Computed values

compound, space group, system, theory, remark, result
η2-CuAl, "C2/m, no. 12", "Bi substituting for Al (next to 5 Al and 6 Cu), sublattice concentration 1/15", r²SCAN, -, substitution energy 2.2 eV
Ga4CoRu2Sc, "R-3m, no. 166", "(11-20) slab, thickness t = 4.2 Å", r²SCAN+rVV10, doubtful: it includes the strain energy of another functional's geometry, surface energy 1.6 J/m2